First-principles data

crystal; system; theory; remark; result
the gas-phase abstraction Al(CH3CH(CH3)O)(CH3)2 + Br → Al(CH3CH(CH3)O)(CH2)(CH3) + HBr; -; ωB97X-D3(BJ); -; "entropy of reaction at 298 K and 1 bar 20.5 J/(mol K); reaction zero-point energy change ΔE_ZPE -17.0 kJ/mol"
O vacancy with added H and F near the interface of monoclinic HfO2(001) on amorphous SiO2; 0.2 Å from interface 1 in m-HfO2; HSE06; one site in one model; "net spin moment of the cell at charge -1 1 μB; highest Hirshfeld atomic spin density, on Si, q = -1 0.63 μB"